{"formula": "reduced-density amorphous InGaZnO₄ (ρ = 5.24 g cm⁻³)", "case": "O atom (neighbours Zn at 1.93 Å (which has 3 O), In at 2.11 Å (5 O), In at 2.14 Å (5 O); 3.42 Å from the defect) at an O vacancy (charge +2; the missing O was bonded to 2 Ga and 1 Zn; nearest metals Ga at 2.2 Å, Zn at 2.3 Å, Ga at 2.6 Å, Zn at 3.0 Å and Ga at 3.3 Å), broadening width 1 eV, energies corrected to reproduce the experimental peak in ZnO", "xc": "LAK with a full core hole on r2SCAN geometries", "remark": "not checked against measurements; a learned potential made the glass; the structure isn't a minimum in HSE06; includes a lasting rearrangement of the glass", "peak cross-section of the O K-edge absorption (1st of 4 peaks) [Mb]": 0.84, "peak cross-section of the O K-edge absorption (2nd of 4 peaks) [Mb]": 0.57, "peak cross-section of the O K-edge absorption (3rd of 4 peaks) [Mb]": 0.69, "peak cross-section of the O K-edge absorption (4th of 4 peaks) [Mb]": 0.56}